{"formula": "Li2AgSn intermetallic", "sg": "F-43m", "xc": "RPBE", "N(E) within ~0.2 eV of EF [states/eV per atom]": 0.282, "average band velocity magnitude at EF [10⁵ m/s]": 9.776}